Simulation summary

Within BEEF-vdW, scandium at the titanium position in corundum-type Ti2O3 (substitution level 1/16) is found to have a substitution energy E_sub of -1.35 eV. Within r²SCAN, bismuth at the tantalum position in LaTaO4 [No. 36] (substitution level 1/4) (remark: doubtful: two programs disagree under PBEsol) is found to have a substitution energy E_sub of 8.41 eV. Within HSE06, germanium at the silicon position in Cu4NiSi2S7 [No. 1] (substitution level 1/4) (remark: doubtful: it includes the strain energy of another functional's geometry) is found to have a substitution energy E_sub of 0.93 eV. Selenium at the bromine position (site 1 of 3) in K2CuBr3 [No. 62] (substitution level 1/24) was studied in SevenNet-0 (machine-learned potential), where its substitution energy E_sub equals 1.64 eV.